Simulation summary

We ran DFT (r2SCAN) on Al2Ti5N3 (space group R-3m) and found that its formation energy is -1.4 eV per atom.

We ran DFT (r2SCAN) on the (10-11) surface of Y8CoIn3 (space group P63mc) (ending in 2 In over 2 Y) and found that its work function is 3.5 eV.

When Ni1 P2 Zr2 (space group P6₃/mmc, #194) is calculated with DFT (r2SCAN), the formation energy is -1.4 eV per atom.

When the full-Heusler Co₂CrAl (111) surface (top layer half a plane of Al, then Co) is calculated with DFT (r2SCAN), the moment within spheres of topmost atoms (Co) is 1.57 μB and the moment within spheres of topmost atoms (Cr) is 1.90 μB.